DFT results

| crystal | space group | case | functional | unit-cell parameter a [Å] | cell parameter along the c axis [Å] | ρ_calc [g/cm³] | average nearest-neighbor distance [Å] | average nearest-neighbor distance at the 8-coordinate Al site [Å] |
|---|---|---|---|---|---|---|---|---|
| LiAlF4 | R-3m | at 2.5 GPa | PBE | 3.556 | 15.73 | 3.180 | 1.945 | 2.012 |